Calculated properties

Crystal & System & Method & Remark & Mean energy of the third-lowest majority-spin Ce f level in the conduction band (above the valence band edge) [eV] & Bottom of the third-lowest majority-spin Ce f level in the conduction band (above the valence band edge) [eV] & Top of the third-lowest majority-spin Ce f level in the conduction band (above the valence band edge) [eV] & Filling of the third-lowest majority-spin Ce f level in the conduction band [%] & Share on Ce of the third-lowest majority-spin Ce f level in the conduction band [%] \\
\hline
Ce-doped MgZnO$_{2}$ (Pmc2₁), 6.25% Ce_Zn, 1.3×10²¹ cm⁻³ & ordered alloy, neutral dopants in a periodic supercell, undoped r2SCAN lattice parameters, without SOC & LAK on r2SCAN geometries & not checked against measurements & 5.54 & 5.37 & 5.79 & 0.0 & 86 \\